Calculated properties

Calculations on the complex formed by gold on a lattice site and nitrogen on a lattice site in diamond cubic Si [Fd-3m] (charge -1, spin 1/2, about Cs symmetry, nucleus: Si with 3 Si at 2.31 to 2.34 Å and 1 Au at 2.36 Å, 2.36 Å from the atom with the most spin) with HSE (remark: rough, as it's sensitive to the k-mesh; the isotropic part lacks core polarization) yield an isotropic ²⁹Si hyperfine parameter A$_{iso}$ of 24.4 MHz and an axial component b of the ²⁹Si hyperfine tensor (A∥ = a + 2b) of 0.78 MHz.